formula; space group; case; theory; maximum distance from S to its first-shell neighbors [Å]; ε_zz (z normal to the (100) plane) [%]
Sc2S2Te; Immm; (100) plane strained biaxially by +1.5%; r2SCAN meta-GGA; 2.613; -0.792